Q: What does HSE12 give for Li2CrO2F (P-3m1) (remark: not the ground state)?
A: The calculated widest gap near the Fermi level is 5.287 eV, the calculated gap between filled and empty levels is 5.287 eV and the largest spin moment on one atom is 2.616 μB.

Task: estimate the HISS result for Sb substituting for Bi in SrAgBiSe3 (P21/m) (1 in 4).
Answer: calculated widest gap near the Fermi level 1.721 eV and calculated gap between filled and empty levels 1.721 eV

Task: estimate the DFT-HSE06 result for a neutral O vacancy (V_{O}) (next to 2 Mg, 1 Sn and 1 Zn) in Mg3ZnSn2O8 (No. 44) (28-atom cell).
Answer: calculated widest gap near the Fermi level 2.244 eV and calculated gap between filled and empty levels 2.244 eV

Experiment gives Ga2.5As1.5Se1.5 (alloy, sphalerite, F-43m) a band gap of 1.6 eV (conductivity and Hall vs temperature).
Task: estimate the DFT-PBEsol result for Ga5As3Se3 (No. 25).
Answer: calculated widest gap near the Fermi level 0.348 eV and calculated gap between filled and empty levels 0.348 eV

Q: What does DFT-PBEsol give for a neutral Na vacancy (V_{Na}) (site 1 of 2) in KNa2YCl6 (No. 146) (30-atom cell)?
A: The calculated widest gap near the Fermi level is 5.183 eV and the calculated gap between filled and empty levels is 0.000 eV.

Measurements on undoped ZnSiP2 (chalcopyrite, I-42d) find a band gap of 2.07 eV.
Task: estimate the DFT-HSE06 result for Sb substituting for Zn in chalcopyrite ZnSiP2 (I-42d) (1 in 10).
Answer: calculated widest gap near the Fermi level 0.927 eV and calculated gap between filled and empty levels 0.000 eV

Task: estimate the TASK result for a free-standing 2D crystal of Zr3S5Te.
Answer: calculated widest gap near the Fermi level 1.608 eV and calculated gap between filled and empty levels 1.608 eV

Task: estimate the PBE0 result for Rb2ZnGe (No. 63).
Answer: calculated widest gap near the Fermi level 1.574 eV and calculated gap between filled and empty levels 1.574 eV